Calculated properties

compound & system & functional & remark & stable charge across the gap of Si0.75Ge0.25 [e] \\
\hline
O vacancy near the interface of SiO$_2$ on Si$_{0.75}$Ge$_{0.25}$(110) strained to Si & 0.7 Å into the amorphous SiO2 from interface 1, at a site bonded to 2 Si & HISS & one site in one model; shallow levels aren't counted & 0.00 \\